First-principles data

r²SCAN+U predicts that triclinic MoO6SiV2 [No. 1] has a site-resolved magnetic moment (Mo) of -1.58 μ_B.
r2SCAN meta-GGA gives tetragonal Al5MnRh4 [No. 123] a site-resolved magnetic moment (Mn) of 3.05 μ_B.
r²SCAN+U predicts that monoclinic CrMnO6Te [No. 15] has a site-resolved magnetic moment (Mn) of 3.63 μ_B and a site-resolved magnetic moment (Cr) of 2.33 μ_B.
r²SCAN+U gives ZnCrO(AsO4) [Pnma] a site-resolved magnetic moment (Cr) of 2.43 μ_B.
r2SCAN meta-GGA predicts that orthorhombic RuSc2Y [No. 63] has a site-resolved magnetic moment (Y) of 0.07 μ_B and a site-resolved magnetic moment (Sc) of 0.09 μ_B.
r2SCAN meta-GGA predicts that tetragonal AlMn3 [No. 139] has a site-resolved magnetic moment (Al) of -0.10 μ_B.
r²SCAN+rVV10 predicts that orthorhombic CrCs2S4Ti [No. 70] has a site-resolved magnetic moment (Cr) of 3.00 μ_B and a site-resolved magnetic moment (Ti) of 0.33 μ_B.
r2SCAN meta-GGA gives tetragonal F2O5Pa2Rb3 [No. 139] a site-resolved magnetic moment (Pa) of 0.40 μ_B.
r2SCAN meta-GGA predicts that monoclinic Fe2Pd2Pt5 [No. 12] has a site-resolved magnetic moment (Fe) of 3.47 μ_B and a site-resolved magnetic moment (Pd) of 0.33 μ_B.
r2SCAN meta-GGA gives cubic Co2GaIr [No. 216] a site-resolved magnetic moment (Ir) of 0.39 μ_B and a site-resolved magnetic moment (Ga) of -0.03 μ_B.
r2SCAN meta-GGA gives cubic CeEuF6 [No. 225] a site-resolved magnetic moment (Ce) of 0.60 μ_B and a site-resolved magnetic moment (Eu) of 6.21 μ_B.
r2SCAN meta-GGA predicts that tetragonal BiMnO8Pa2 [No. 82] has a site-resolved magnetic moment (Mn) of 3.26 μ_B.